Computed values

r2SCAN run on silicon dangling bond with three oxygen neighbors close to the interface of nitrided SiO2 with Si(001), 5.9 Å into the amorphous SiO2 from interface 1 (remark: one site in one model; one charge is only metastable; the same calculation in HSE06 missed its lab check) finished: (+1/0) charge transition level above the Si VBM = -0.20 eV, (0/-1) charge transition level above the Si VBM = 1.53 eV
r2SCAN run on an N vacancy near the interface of Si4O5N2 on Si(001), 4.1 Å into the amorphous Si4O5N2 from interface 1, at a site bonded to 3 Si (remark: one site in one model; the defect moves or rebonds away from this site; includes a wider rearrangement of the stack; the same calculation in HSE06 missed its lab check) finished: (+1/-1) charge transition level above the Si VBM = 0.64 eV
TASK run on near-interface Si dangling bond with three Si neighbours in HfO2/SiO2/Si(001), 0.6 Å into the Si from interface 1, the upper (001) face of Si against SiO2 (remark: one site in one model; the same calculation in HSE06 failed its lab check) finished: (0/-1) charge transition level above the Si VBM = 0.51 eV
HISS run on interstitial H near the interface of Si3N4 on Si(001), 0.5 Å into the Si from interface 1, bonded to 1 N at charge +1, bonded to 1 Si at charge -1 (remark: one site in one model; its depth differs with its charge; the same calculation in HSE06 missed its lab check) finished: (+1/-1) charge transition level above the Si VBM = 1.13 eV
r2SCAN run on interstitial hydrogen near the HfO2/Si(001) heterointerface, 0.6 Å into the Si from interface 1, the upper (001) face of Si against HfO2, bonded to 1 O at charge +1, bonded to 1 Hf + 1 Si at charge -1 (remark: one site in one model; a metastable level in HSE06; the same calculation in HSE06 missed its lab check) finished: (0/-1) charge transition level above the Si VBM = 0.24 eV
HSE06 run on interstitial H near the interfaces of the Hf0.5Zr0.5O2/SiO2 stack on Si(001), 0.3 Å into the amorphous SiO2 from interface 4, the lower (001) face of Si against SiO2, bonded to 1 O at charge +1, bonded to 1 Si at charge -1 (remark: one site in one model; one charge is only metastable; this method missed its lab check) finished: (+1/0) charge transition level above the Si VBM = 1.28 eV, separation of the Si conduction-band bottom from the +1/0 charge-state transition level, E_CBM − ε = -0.16 eV, trap energy E_T − E_V for the +1/0 transition, with respect to the a-Hf0.5Zr0.5O2 valence band = 4.57 eV, depth of the (+1/0) defect level below the conduction band edge of amorphous Hf0.5Zr0.5O2 = 0.74 eV, trap energy E_T − E_V for the +1/0 transition, with respect to the a-SiO2 valence band = 5.06 eV, depth of the (+1/0) defect level below the conduction band edge of amorphous SiO2 = 2.41 eV